Simulation summary

1. CoAl7 [C2/m], (010) surface, 4.3 Å film: PET-OMat-S (machine-learned potential) surface energy 1.12 J/m²
2. CdIn₂ [C2/m, #12], (001) surface, thickness t = 22.8 Å: PBE (remark: doubtful: it includes the strain energy of another functional's geometry) surface energy 0.21 J/m²
3. WP (tungsten phosphide) [I4₁md, #109], (110) surface, thickness t = 4.5 Å: PBEsol surface energy 2.08 J/m²
4. HfNbCN [R3m, #160], (112̄0) surface, thickness t = 6.3 Å: PBEsol surface energy 3.20 J/m²
5. Na2PdAs2 [Cmcm], (100) surface, 9.0 Å film: PET-MAD-S 1.6+D3(BJ) (machine-learned potential) surface energy 0.63 J/m²
6. Pb₃SeTe₂ [P3̄m1, #164], (101̄0) surface, thickness t = 11.6 Å: PBEsol surface energy 0.45 J/m²
7. Ta₂NbCN₂ [Amm2, #38], (010) surface, thickness t = 13.7 Å: LDA surface energy 3.81 J/m²
8. B2 IrAl [Pm3̄m, #221], (110) surface, thickness t = 12.7 Å: PBE (remark: doubtful: it includes the strain energy of another functional's geometry) surface energy 1.70 J/m²
9. CuSe2 [Pa-3], (001) surface, 12.0 Å film: LDA surface energy 0.36 J/m²
10. AlBN₂ [Pmc2₁, #26], (010) surface, thickness t = 5.0 Å: PBEsol surface energy 2.81 J/m²
11. Mo₃MnAl₂ [P4mm, #99], (110) surface, thickness t = 6.6 Å: PBEsol (remark: doubtful) surface energy 2.28 J/m²
12. CoCu [R3̄m, #166], (112̄0) surface, thickness t = 7.4 Å: EAM (force field) surface energy 1.99 J/m²
13. InSb (indium antimonide), (110) surface, thickness t = 11.6 Å: PET-MAD-S 1.6 (machine-learned potential) surface energy 0.47 J/m²
14. YMn₂GeC [Cmcm, #63], (100) surface, thickness t = 7.4 Å: PET-OMat-S (machine-learned potential) surface energy 1.74 J/m²
15. GaP (gallium phosphide), (110) surface, thickness t = 5.8 Å: PBEsol surface energy 0.94 J/m²; vs expt.: surface energy = 1.9 J/m² (zinc-blende, (110) face)
16. tetragonal lead tungstate, (001) surface, thickness t = 6.0 Å: rev-vdW-DF2 (remark: doubtful: it includes the strain energy of another functional's geometry) surface energy 0.40 J/m²
17. CoIr₂ [P3̄m1, #164], (0001) surface, thickness t = 12.7 Å: MACE-MPA-0 (machine-learned potential) surface energy 1.93 J/m²
18. lautite (CuAsS), (100) surface, thickness t = 22.9 Å: PBEsol (remark: doubtful: it includes the strain energy of another functional's geometry) surface energy 0.54 J/m²
19. wurtzite zinc selenide, (101̄0) surface, thickness t = 7.0 Å: PET-OMat-S (machine-learned potential) surface energy 0.26 J/m²; vs expt.: ZnSe (F-43m): surface energy = 0.6 J/m² ((110) face, fracture energy, fracture experiments)
20. β-cobalt, (111) surface, thickness t = 16.0 Å: PBEsol surface energy 2.48 J/m²; vs expt.: Co (Fm-3m): mean surface energy = 2.282 J/m² (high temperature, near melting point)
21. 3R-copper indium oxide, (101̄0) surface, thickness t = 4.8 Å: PBE surface energy 1.28 J/m²
22. ordered Si₂.₅Ge₁.₅C [Imm2, #44], (100) surface, thickness t = 3.5 Å: LDA (remark: doubtful: it includes the strain energy of another functional's geometry) surface energy 1.04 J/m²
23. ferroelectric lithium niobate, (112̄0) surface, thickness t = 7.7 Å: r2SCAN+rVV10 surface energy 1.49 J/m²
24. CuBiOTe [P4/nmm, #129], (100) surface, thickness t = 8.0 Å: r²SCAN (remark: doubtful: it includes the strain energy of another functional's geometry) surface energy 0.38 J/m²